1. [1-10] symmetric tilt boundary Σ11(332) in FCC Al: r²SCAN + Landauer transport (remark: this method missed its lab check) specific resistance 0.366 fΩ m², mean electron reflection probability 33.7 %, Landauer conductance per area 0.9215 ×10¹⁵ S/m²
2. Σ9 (114)[1-10] symmetric tilt grain boundary in bcc V: LDA + Landauer transport (remark: the same calculation in r2SCAN missed its lab check; its magnetic state is unsure; may not be converged) specific resistance 0.590 fΩ m², mean electron reflection probability 56.9 %, Landauer conductance per area 0.9636 ×10¹⁵ S/m²
3. Σ7 (21-30)[0001] symmetric tilt grain boundary in hcp Hf: PBEsol + Landauer transport (remark: the same calculation in r2SCAN missed its lab check) specific resistance 2.67 fΩ m², mean electron reflection probability 58.4 %, Landauer conductance per area 0.2189 ×10¹⁵ S/m²
4. CsCl-structured RhAl(110) on both sides of 14.3 O atoms per square nanometre, stack order bottom → top, close-packed rows ∥: PBEsol + Landauer transport (remark: the same calculation in r2SCAN missed its lab check on sharp joins of pure metals; an idealized interface) specific resistance 7.47 fΩ m², mean electron reflection probability 75.9 %, Landauer conductance per area 0.1015 ×10¹⁵ S/m²
5. Σ13 (320)[001] symmetric tilt grain boundary in bcc Ta: PBEsol + SOC + Landauer transport (remark: the same calculation in r2SCAN missed its lab check) specific resistance 0.577 fΩ m², mean electron reflection probability 50.4 %, Landauer conductance per area 0.8737 ×10¹⁵ S/m²
6. asymmetric 40.5° grain boundary (5 -14 3)/(-5 -13 6) (Σ23) in fcc Cu: LAK + Landauer transport (remark: the same calculation in r2SCAN missed its lab check) specific resistance 0.200 fΩ m², mean electron reflection probability 18.5 %, Landauer conductance per area 0.9217 ×10¹⁵ S/m²
7. fluorite-type CoSi2(111)/C (8.2 nm⁻²)/CoSi2(111) junction with both leads Si-terminated, lower layer first, close-packed directions parallel, aligned electrodes: PBEsol + Landauer transport (remark: the same calculation in r2SCAN missed its lab check on sharp joins of pure metals; an idealized interface) specific resistance 0.991 fΩ m², mean electron reflection probability 45.3 %, Landauer conductance per area 0.4573 ×10¹⁵ S/m²
8. asymmetric 61.9° grain boundary (1 -5 5)/(-7 -1 1) (Σ17) in fcc Ag: PBEsol + Landauer transport (remark: the same calculation in r2SCAN missed its lab check) specific resistance 0.163 fΩ m², mean electron reflection probability (incident from the (1 -5 5) grain) 14.2 %, mean electron reflection probability (incident from the (-7 -1 1) grain) 11.0 %, Landauer conductance per area 0.7718 ×10¹⁵ S/m²
9. the Σ3 (55-1)/(117)[1-10] asymmetric tilt grain boundary in fcc Ir: LAK + Landauer transport (remark: the same calculation in r2SCAN missed its lab check) specific resistance 0.457 fΩ m², mean electron reflection probability (incident from the (55-1) grain) 47.2 %, mean electron reflection probability (incident from the (117) grain) 48.0 %, Landauer conductance per area 1.041 ×10¹⁵ S/m²
10. bcc Mo(110) / about 10 Å of melt-quenched Ta / bcc Mo(110) junction, best of 2 small samples by total energy, bottom/middle/top order, close-packed rows ∥ close-packed rows: PBEsol + Landauer transport (remark: the same calculation in r2SCAN missed its lab check on sharp joins of pure metals; a learned potential made the glass; the film has at least partly crystallized) specific resistance 1.28 fΩ m², mean electron reflection probability 60.5 %, Landauer conductance per area 0.4727 ×10¹⁵ S/m²
11. Σ99 (771)[1-10] symmetric tilt grain boundary in fcc Au: LAK + Landauer transport (remark: the same calculation in r2SCAN missed its lab check; a lower structure may exist; may depend on the cell's size) specific resistance 0.106 fΩ m², mean electron reflection probability 8.70 %, Landauer conductance per area 0.8238 ×10¹⁵ S/m²
12. the hcp Ru(0001) / 3.1 O atoms per nm² / CsCl-type RuAl(110) junction, listed from the bottom up, matched at 15:8 surface cells, strained by up to 2%, close-packed rows parallel: PBEsol + Landauer transport (remark: the same calculation in r2SCAN missed its lab check on sharp joins of pure metals; an idealized interface) specific resistance 1.30 fΩ m², mean electron reflection probability (incident from the lower Ru) 69.4 %, mean electron reflection probability (incident from the upper RuAl) 62.8 %, Landauer conductance per area 0.5066 ×10¹⁵ S/m²
13. junction of 4 hcp Ti(0001) monolayers sandwiched between bcc W(110) electrodes, bottom layer first, 15, 14 and 15 surface cells matched in that order, strain at most 1.3%, close-packed rows parallel: PBEsol + SOC + Landauer transport (remark: the same calculation in r2SCAN missed its lab check on sharp joins of pure metals; an idealized interface) specific resistance 3.65 fΩ m², mean electron reflection probability 73.1 %, Landauer conductance per area 0.2006 ×10¹⁵ S/m²
14. the hcp Ti(0001) / bcc Mo(110) junction, the lowest in energy of 3 small samples, listed from the bottom up, matched at 14:15 surface cells, strained by up to 0.7%, close-packed rows parallel, with about 50% of the atoms exchanged at random between the two interfacial planes: LDA + Landauer transport (remark: the same calculation in r2SCAN missed its lab check on sharp joins of pure metals; the mixing is imposed, and needn't be stable; may not be converged; its magnetic state is unsure) specific resistance 2.14 fΩ m², mean electron reflection probability (incident from the lower Ti) 57.3 %, mean electron reflection probability (incident from the upper Mo) 74.6 %, Landauer conductance per area 0.3089 ×10¹⁵ S/m²
15. Σ7 (321)[-111] symmetric tilt grain boundary in CsCl-type IrAl: LAK + Landauer transport (remark: the same calculation in r2SCAN missed its lab check on pure metals' clean boundaries) specific resistance 7.44 fΩ m², mean electron reflection probability 67.8 %, Landauer conductance per area 0.09108 ×10¹⁵ S/m²
16. hcp Ru twin boundary with twin plane (31-42): PBEsol + Landauer transport (remark: the same calculation in r2SCAN missed its lab check) specific resistance 0.844 fΩ m², mean electron reflection probability 56.5 %, Landauer conductance per area 0.6694 ×10¹⁵ S/m²